Q: What does DFT-r2SCAN give for Ba3V3C2O12 in P-62m?
A: The computed k-mesh bandgap (can be wider than the actual bandgap, values under 0.1 eV given as 0) is 0.00 eV.

Q: What does DFT (LDA) give for B27 TiSi?
A: The density of states within about 0.2 eV of the Fermi energy is 0.318 states/eV per atom.